Computed values

- CsNa5Au2 in Immm: r2SCAN calculated SOC-corrected band gap 0.00 eV
- Ba2Zn4Ga3Ge in P-4m2: r2SCAN CIELAB lightness L* 77, a* value 1, colour coordinate b* -1, chroma C* 1
- Ti6AuAs2 in P-62m: r2SCAN rigidity modulus 74.1 GPa, Young's modulus 190 GPa, ν 0.28, volumetric mass density 7.07 g/cm³, bulk modulus B 144 GPa, elastic anisotropy (universal index) 0.13
- Fe3Se4 in C2/m: r2SCAN absorption cross section per particle volume (C_abs/V) for a small sphere immersed in water, 400 to 700 nm 20 μm²/μm³, absorption cross section per particle volume (C_abs/V) for a small sphere immersed in water, 700 to 1350 nm 6.4 μm²/μm³
- MgVO2 in R-3m: r2SCAN+U net spin moment 0.00 μ_B/atom
- BaAs2O6 in P-31m: r2SCAN magnitude of the As quadrupole coupling constant 5.85 MHz, highest nuclear quadrupole resonance frequency of arsenic 2.92 MHz, electric field gradient (EFG) V_zz at oxygen nuclei -10.8 ×10²¹ V/m², asymmetry parameter of the electric field gradient at O 1, magnitude of the O quadrupole coupling constant 6.66 MHz, highest nuclear quadrupole resonance frequency of oxygen 1.76 MHz
- ZnGa2S4 in I-42m: r2SCAN occupied S 3p band center relative to the valence band maximum -2.46 eV
- LaNiRhZn in R3m: r2SCAN 450 nm reflectance 55 %, 550 nm reflectance 56 %, 633 nm reflectance 56 %, 650 nm reflectance 57 %
- Co3OF5 in P2_1: r2SCAN+U net spin moment 0.00 μ_B/atom
- double perovskite Sr2InOsO6: r2SCAN effective mass of holes along c* 1.9 m_e, hole effective mass along the b axis 2.9 m_e, hole effective mass along a 3.2 m_e
- Li3SrCrN3 in R-3: r2SCAN net spin moment 0.00 μ_B/atom
- La4Sb2N2S in C2/m: r2SCAN+rVV10 CIELAB lightness L* 64, a* value -1, colour coordinate b* -3, chroma C* 3
- V5PdPt4 in P4/mmm: r2SCAN DOS at the Fermi level (SOC included) 0.74 per eV per atom
- MgRh2Pt in Imma: r2SCAN average QTAIM charge of Mg 1.62 e, average QTAIM charge of Rh -0.33 e, average QTAIM charge of Pt -0.95 e
- Ti3Ni2IrAl3 in P-62m: r2SCAN absorption cross section per particle volume (C_abs/V) for a small sphere immersed in water, 400 to 700 nm 12 μm²/μm³, absorption cross section per particle volume (C_abs/V) for a small sphere immersed in water, 700 to 1350 nm 3.7 μm²/μm³
- AgCd(SO4)2 in C2/m: r2SCAN formation energy relative to the convex hull 12 meV per atom, cohesive energy of the solid 3.98 eV/atom, volumetric mass density 4.29 g/cm³
- CoSn-type RhPb: r2SCAN density of electronic states at ε_F 0.32 per eV per atom
- BaAg2F8 in I-4: HSE06 calculated smallest valence-to-conduction band separation at the same k-point 3.97 eV, calculated SOC-corrected band gap 3.90 eV
- MgPd3Al2 in P4/mmm: r2SCAN interband part of Im ε(ω) at a photon energy of 0.5 eV 38, interband part of Im ε(ω) at a photon energy of 0.75 eV 28, interband part of Im ε(ω) at a photon energy of 1 eV 24, interband part of Im ε(ω) at a photon energy of 1.25 eV 9.1, interband part of Im ε(ω) at a photon energy of 1.5 eV 4.9, interband part of Im ε(ω) at a photon energy of 2 eV 3.5
- Th2Mn12P7 in P-6: r2SCAN average QTAIM charge of Th 1.70 e, average QTAIM charge of Mn 0.56 e, average QTAIM charge of P -1.45 e
- Y2Ag3SnS6 in C2/m: r2SCAN mean Bader atomic volume of silver 18.9 Å^3, mean Bader atomic volume of yttrium 14.3 Å^3, mean Bader atomic volume of tin 18.4 Å^3, mean Bader atomic volume of sulfur 25.2 Å^3
- Yb3GaC in Pm-3m: r2SCAN wavelength of the reflectance dip 720 nm, reflectance at the dip 32 %
- LiCa2RuO6 in P2_1/c: r2SCAN average QTAIM charge of Li 0.91 e, average QTAIM charge of Ca 1.61 e, average QTAIM charge of Ru 2.35 e, average QTAIM charge of O -1.08 e
- CrO(SO4) in Pnma: r2SCAN+U density of electronic states at ε_F 0.074 per eV per atom